DFT results

crystal & symmetry & system & functional & remark & result \\
\hline
Pt4Pd2Si3 & Amm2, #38 & - & PET-MAD-S 1.6 (machine-learned potential) & - & bulk modulus B0 156 GPa \\
Ge2SbAsTe5 & P3m1, #156 & - & rev-vdW-DF2 & - & lattice parameter a 4.213 Å; c-axis lattice parameter 16.86 Å; crystal density 6.280 g/cc; mean nearest-neighbor separation 2.959 Å \\
ordered W0.5Mo0.5O3 & Amm2, #38 & under 3 GPa & PBE & - & effective mass of electrons 0.44 mₑ \\
magnesium metagermanate & C2/m, #12 & +0.75% uniaxial strain parallel to [100] & PBE & - & effective mass of electrons 0.34 mₑ \\
tin disulfide & I-42d, #122 & +1.2% isotropic strain within the (001) plane & WC & - & E_strain -0.077 meV per atom; ⟨σ∥⟩ (tension positive) 0.041 GPa \\
FeNiZnSn & P4mm, #99 & - & PBE & - & DOS near EF (about ±0.2 eV) 0.758 states/eV per atom; average Fermi velocity 2.914 10⁵ m/s; near-EF spin polarization -51.72 %; maximum site-projected spin moment 2.510 Bohr magnetons \\
Pb2ZrSnO6 & Amm2 & - & RPBE & doubtful: it includes the strain energy of another functional's geometry & total-energy difference E − E(ordered Pmm2) -8.396 meV per atom \\
ordered In0.5Ga0.5 & Aem2, #39 & +2.4% uniaxial strain parallel to [001] & r²SCAN & - & first-shell In bond distance (max.) 3.160 Å; strain averaged over the two transverse directions -0.660 % \\
SnPbSTe & R3m & - & HSE06 & - & calculated band gap 0.4 eV \\
Ni4AgCuSn2 & Pm & - & PW91 & - & DOS near EF (about ±0.2 eV) 0.596 states/eV per atom \\
TiSiC2 & Cm, #8 & +2.4% isotropic strain within the (001) plane & r²SCAN & - & orientationally averaged effective hole mass (harmonic average) 1.117 mₑ \\
LaOH & Fddd & at 12 GPa & PBEsol & - & calculated band gap 1.8 eV \\
La2MoN2O2 & P-6m2, #187 & under 3 GPa & PBEsol & doubtful & near-EF spin polarization -15.73 % \\
In2AlGaAs3Sb & Pmm2, #25 & - & PBEsol & - & cell volume per atom 27 Å³/atom \\
wurtzite zinc sulphide & P63mc, #186 & +0.75% uniaxial strain parallel to [0001] & Stillinger-Weber (force field) & - & E_strain 0.226 meV per atom; uniaxial tensile stress (negative in compression) 0.477 GPa \\
Fe2PtNi & Pmmm, #47 & +0.8% isotropic strain within the (010) plane & LDA & - & net spin moment 1.5 Bohr magnetons per atom \\